Calculated properties

C₁₂H₁₂Br₄O₂ (space group C2/c) / r²SCAN+rVV10 / pressure derivative of the band gap: -37.1 meV/GPa / calculated band gap volume deformation potential: 0.45 eV / calculated derivative of the smallest direct gap with respect to ln V: 0.36 eV / bulk modulus: 12.2 GPa
AsTeSe (space group C2/m) / r²SCAN+rVV10 / pressure derivative of the band gap: -229 meV/GPa / calculated band gap volume deformation potential: 5.10 eV / calculated derivative of the smallest direct gap with respect to ln V: 5.10 eV / bulk modulus: 22.3 GPa
Nb₄CsBr₁₁ (space group Pmma) / r²SCAN+rVV10 / pressure derivative of the band gap: -18.9 meV/GPa / calculated band gap volume deformation potential: 0.48 eV / calculated derivative of the smallest direct gap with respect to ln V: 0.28 eV / bulk modulus: 25.6 GPa
Hg₂Cs₃F₉ (space group P3̄m1) / r2SCAN / pressure derivative of the band gap: -6.4 meV/GPa / calculated band gap volume deformation potential: 0.15 eV / calculated derivative of the smallest direct gap with respect to ln V: 0.15 eV / volume dependence of the magnetic moment, ∂ln m/∂ln V: 0.35 / bulk modulus: 23.3 GPa